Simulation summary

Formula	System	Functional	Remark	Thermodynamic threshold (T = 0 K) [eV]
dissociative ionization of gaseous PtOBr2 into PtBr2 + O⁺ + 2 e⁻ by electron impact	-	ωB97M-V//ωB97X-D3(BJ)	not checked against measurements; a ground state's spin is unsure	16.17
gas-phase dissociative electron attachment e⁻ + Pd(allyl)(OH) → Pd(allyl) + OH⁻	-	r2SCAN-D4//ωB97X-D3(BJ)	not checked against measurements	1.97
the gas-phase dissociative ionization e⁻ + GaH2Cl → GaH2 + Cl⁺ + 2 e⁻	-	B2GP-PLYP-D3(BJ)//ωB97X-D3(BJ)	not checked against measurements	17.43
gas-phase dissociative electron attachment e⁻ + SnMeBr3 → SnMeBr2⁻ + Br	-	CCSD(T)//ωB97X-D3(BJ)	not checked against measurements	-0.02
gas-phase dissociative ionization e⁻ + CHCl=CHCl → CHClCH⁺ (rearranged) + Cl + 2 e⁻	parent molecule: (Z)-1,2-dichloroethylene	CCSD(T)//ωB97X-D3(BJ)	-	12.01
dissociative electron capture by AlCl2(OSiH3) in the gas phase giving AlCl2 + SiH3O⁻	-	r2SCAN-D4//ωB97X-D3(BJ)	not checked against measurements	2.33
dissociative ionization of gaseous CBr3I into CBr3 + I⁺ + 2 e⁻ by electron impact	-	r2SCAN-D4//ωB97X-D3(BJ)	-	11.82
gas-phase dissociative electron attachment e⁻ + YH(NHMe)2 → YH(NHMe) + NHMe⁻	-	PBE0-D3(BJ)//ωB97X-D3(BJ)	not checked against measurements	3.49
gas-phase DEA reaction WH2Cl4 + e⁻ → WH2Cl3 + Cl⁻	-	r2SCAN-D4//ωB97X-D3(BJ)	not checked against measurements; a structure keeps a stray imaginary mode	-0.66
gas-phase dissociative electron attachment e⁻ + Nb(OMe)2 → Nb(OMe)⁻ + OCH3	-	CCSD(T)//ωB97X-D3(BJ)	not checked against measurements	4.57
the gas-phase dissociative ionization e⁻ + SnCl(OH)2 → Sn(OH)2 + Cl⁺ + 2 e⁻	-	PBE0-D3(BJ)//ωB97X-D3(BJ)	not checked against measurements	14.89
gas-phase dissociative electron attachment e⁻ + Mo(O)MeCl → MoMeCl + O⁻	-	ωB97M-V//ωB97X-D3(BJ)	not checked against measurements	5.08